First-principles data

We ran r2SCAN+D4 on S2O2Cl5 (space group R3, No. 146) and found that its decomposition energy (negative if stable) is 105 meV/atom. We ran r2SCAN on spinel Cu2GeO4 (space group I41/amd) and found that its total magnetic moment per atom is 0.00 Bohr magnetons per atom. When RbMnVO4 (space group P6_3, No. 173) is calculated with PBE, the total magnetic moment per atom is 0.00 Bohr magnetons per atom. When HgO (mercury monoxide) (space group P4_2/ncm, No. 138) is calculated with rev-vdW-DF2, the density is 9.65 g cm⁻³. Experimentally, HgO (montroydite, orthorhombic, Pnma) has a density of 11.14 g/cm³. We ran r2SCAN+rVV10 on Ca3AlAs3 (space group Pnma) and found that its mean atomic volume is 24.3 Å³/atom. When ScSI (space group Pmmn, No. 59) is calculated with PBE, the density is 3.36 g cm⁻³, the decomposition energy (negative if stable) is -22 meV/atom and the atomization energy per atom is 4.49 eV atom⁻¹. We ran r2SCAN+rVV10 on Bi6Mg3Te2Br8 (space group P-1, No. 2) and found that its mean atomic volume is 31.6 Å³/atom. We ran PBE on Ca(HF2)2 (calcium hydrogen difluoride) (space group Fddd, No. 70) and found that its total magnetic moment per atom is 0.00 Bohr magnetons per atom. When arsenolite (arsenious oxide) (space group Fd-3m, No. 227) is calculated with r2SCAN+D4, the density is 3.96 g cm⁻³ and the decomposition energy (negative if stable) is 9 meV/atom. Experiment gives it a density of 3.86 g/cm³ (cubic). We ran r2SCAN on U5Si2PO (space group Cmcm, No. 63) and found that its total magnetic moment per atom is 0.30 Bohr magnetons per atom. When Bi2CdO2Se2 (space group P4_2/nmc, No. 137) is calculated with r2SCAN+rVV10, the total magnetic moment per atom is 0.00 Bohr magnetons per atom. We ran r2SCAN with spin-orbit coupling in second variation on Cs2NaFeF6 (space group Fm-3m, No. 225) and found that its orbital moment m_L of the most magnetic atom calculated with r²SCAN is 0.010 Bohr magnetons.